Within transition-state theory on RPBE with r2SCAN+rVV10's prefactor, a single silver adatom at a close-packed step of Cu(100) (remark: the same calculation in r2SCAN+rVV10 missed its lab check on barriers) is found to have a per-path rate constant for adatom hopping on the terrace at 25 °C of 4.9e+06 s⁻¹, a per-path rate constant for adatom hopping on the terrace at 100 °C of 6.8e+07 s⁻¹, a per-path rate constant for adatom hopping on the terrace at 250 °C of 1.4e+09 s⁻¹ and a per-path rate constant for adatom hopping on the terrace at 400 °C of 7.1e+09 s⁻¹.

Rh/Rh(111), single adatom at an A-type step with alternating Rh and In edge atoms was studied in transition-state theory on RPBE with PBEsol's prefactor (remark: the same calculation in r2SCAN+rVV10 missed its lab check on barriers; the added element's arrangement is assumed), where its per-path rate constant for adatom hopping on the terrace at 25 °C equals 9.8e+09 s⁻¹, its per-path rate constant for adatom hopping on the terrace at 100 °C equals 2.9e+10 s⁻¹ and its per-path rate constant for adatom hopping on the terrace at 250 °C equals 1e+11 s⁻¹.